Calculated properties

Rh/O/Rh sandwich with fcc (111) leads and an O coverage of 7.1 atoms/nm², bottom-to-top order, close-packed directions parallel, both leads aligned by PBEsol + Landauer transport (remark: the same calculation in r2SCAN missed its lab check on sharp joins of pure metals; an idealized interface; a lower structure may exist) → specific resistance (resistance × area) 0.319 fΩ m², mean electron reflection probability 40.8 %, Landauer conductance divided by cross-sectional area 1.282 ×10¹⁵ S/m²
the gas-phase reaction Sn(SiCl3)Cl3 → SnCl3 + SiCl3 by a collision-limit estimate on CCSD(T)//PBE0-D3(BJ) (remark: not checked against measurements) → upper bound on log10(k∞/s⁻¹) at 200 °C -9.0, upper bound on log10(k∞/s⁻¹) at 300 °C -3.9, upper bound on log10(k∞/s⁻¹) at 400 °C -0.4
second transition state in the aqueous cleavage of the Si-O bond of SiF3-OSi(OH)3 (a cluster model of SiO2) by NH2OH (by its O), 3 further explicit waters, etchant at 1 mol/L, associative path; at this point: Si-O forms by ωB97M-V/SMD//B3LYP-D4 → Wiberg bond index (WBI) for the Si-O bond to the departing group 0.64, intrinsic atomic orbital (IAO) charge on the Si center 2.00 e, leaving O atom charge (IAO) -1.03 e, WBI of the forming Si–O bond 0.07
gas-phase electron-impact dissociative ionization CoF₄ + e⁻ → F⁺ + CoF₃ + 2e⁻ by ωB97M-V//ωB97X-D3(BJ) (remark: not checked against measurements) → thermochemical onset at 0 K 18.94 eV
amorphous Ga-Zn oxide (Ga:Zn = 5:1), Zn atom (neighbours O at 1.90, 1.93, 2.00 and 2.09 Å; nearest metal Ga at 2.85 Å; 5.06 Å from the defect) at an O vacancy (charge +1; the missing O was bonded to 2 Ga and 1 Zn; nearest metals Ga at 1.7 Å, Ga at 2.5 Å, Zn at 2.8 Å, Ga at 3.4 Å and Ga at 3.6 Å) by HSE06 on r2SCAN geometries (remark: a learned potential made the glass; it may ionize in a larger cell; this form is never the stable one in HSE06) → site-projected s spin magnetisation (PAW sphere) 0.005 electrons, p contribution to the atom's net spin in its projector augmented-wave (PAW) sphere 0.002 electrons, d spin density integrated over the atom's PAW sphere 0.000 electrons
3C-SiC, I replacing C (I_C), at the chemical-potential limit giving the lowest formation energy, Δμ(I) = -1.06 eV, Δμ(C) = -0.59 eV (elemental references) by r2SCAN with HSE06 band edges + a hydrogenic model with r2SCAN's band mass (remark: not converged with the cell's size; not checked against measurements) → energy of formation for net charge 0 with the electron chemical potential at the VBM 10.27 eV
CoCp(CO)2 adsorbed on Al/Co-terminated CoAl(110) by optB88-vdW//rev-vdW-DF2 (remark: the same calculation in rev-vdW-DF2 missed its lab check on binding energies; the program warned about an electronic state) → ΔG of adsorption at 200 °C and a pressure of 10 Pa, harmonic adsorbate model -1.40 eV, ΔG of adsorption at 300 °C and a pressure of 10 Pa, harmonic adsorbate model -1.10 eV, ΔG of adsorption at 400 °C and a pressure of 10 Pa, harmonic adsorbate model -0.81 eV
gas-phase protolysis Ir(acac)(CO)2 + HCOOH → Ir(HCOO)(CO)2 + Hacac, Hacac: acetylacetone (enol), acac: acetylacetonate by ωB97M-V//ωB97X-D3(BJ) (remark: this method missed its lab check on transition metals' reaction enthalpies) → H(products) − H(reactants) at 298 K 48.8 kJ mol⁻¹, molar Gibbs energy change on reaction at 100 °C and a pressure of 1 bar 43.1 kJ mol⁻¹, molar Gibbs energy change on reaction at 200 °C and a pressure of 1 bar 41.1 kJ mol⁻¹, molar Gibbs energy change on reaction at 300 °C and a pressure of 1 bar 39.1 kJ mol⁻¹, molar Gibbs energy change on reaction at 400 °C and a pressure of 1 bar 37.0 kJ mol⁻¹
tetragonal (P42/nmc) ZrO2 with Y on 6.25% of the cation sites and compensating vacancies on 1.56% of the O sites, clamped to the polar phase's (111) plane at +3% biaxial strain, in its own lowest orientation, one quasi-random Zr30Y2O63 cell by r²SCAN (remark: not checked against measurements; the tetragonal cell is distorted, and is tetragonal only on average) → computed electronic band gap (counting any defect levels) 4.34 eV
clean Ru(0001), Co atom (in C5H5Co; bonded to 5 C, and to 3 Ru of the surface) of the adsorbed product of the step Co(C5H5)(CO)* → Co(C5H5)* + CO* (earlier: CoCp(CO)2 dissociates at its bond to CO), θ = 0.99 nm⁻² by RPBE ΔSCF on r2SCAN+rVV10 geometries (remark: not checked against measurements; not fully relaxed in its magnetic state; may be in another magnetic state; the product may have lower forms; less sure for a transition metal in a compound) → core-level Co 2p3/2 binding-energy shift (relative to Co bonded to 7 C in gaseous CoCp(CO)2, after adding the adsorbate-free surface's work function) -2.99 eV
gas-phase reaction ZnEt2(NCMe) → ZnEt2 + MeCN, NCMe: acetonitrile by ωB97M(2)//PBE0-D3(BJ) (remark: not checked against measurements; a ligand is only loosely held) → bond dissociation enthalpy, ΔH_298 19.2 kJ mol⁻¹
reaction FeBr(CO)₃(g) + e⁻ → Fe(CO)₃⁺(g) + Br(g) + 2e⁻ by B2GP-PLYP-D3(BJ)//ωB97X-D3(BJ) (remark: not checked against measurements; a ground state's spin is unsure) → thermochemical onset at 0 K 10.40 eV
W–O bond scission in aqueous WO₂(OH)-OWO₂OH, a molecular model of WO₃, by H2O with the aid of NH₃, extra explicit H2O: 3, etchant: 1 mol/L, reaction type: hydrolysis by ωB97M-V/SMD//B3LYP-D4 (remark: this method missed its lab check; the metal has fewer neighbors than in many solids, so may react far more easily than its film; the metal may hold too few waters; ωB97M-V's barriers on metals are below measured ones; forms with a further bridge, which can be much lower, were left out) → in vacuo electronic energy contribution to the free energy of activation at 25 °C 93.4 kJ mol⁻¹, continuum solvation contribution to the Gibbs energy of activation at 25 °C -32.0 kJ mol⁻¹, zero-point energy contribution to the Gibbs free energy of activation at 25 °C -6.8 kJ mol⁻¹, thermal enthalpy contribution to the Gibbs free energy of activation at 25 °C -2.9 kJ mol⁻¹, −TΔS contribution to ΔG‡ at 25 °C 3.4 kJ mol⁻¹
W(CO)₆ adsorbed on the α-cristobalite SiO₂ (101) surface with 2.4 OSiMe3 nm⁻² and 2.4 OH nm⁻², 0.61 intact molecules per nm² by HSE06-D3//r2SCAN+rVV10 (remark: not checked against measurements; one of several forms of this termination) → energy of adsorption, negative when adsorption is favorable -0.57 eV
Si(001)-supported HfO₂/SiO₂ containing Al dopants, mean line of the regular O atoms inside the amorphous HfO2 in a stack by PBEsol ΔSCF on HSE06 geometries (remark: one small model of the interface; includes this model's interface dipole) → O 1s CLS (ref. mean BE inside a-SiO₂ on the upper channel surface) -0.97 eV
diamond cubic Si, Co substitutional (Co_Si), charge -1, spin 1, about Cs symmetry, nucleus: Si with 1 Co at 2.31 Å and 3 Si at 2.34 to 2.35 Å, 2.31 Å from the atom with the most spin by DD-PBE0 on HSE06 geometries (remark: the isotropic part lacks core polarization) → A_iso(²⁹Si) -19.8 MHz, anisotropic part b of the silicon-29 hyperfine interaction (where A∥ = a + 2b) -4.81 MHz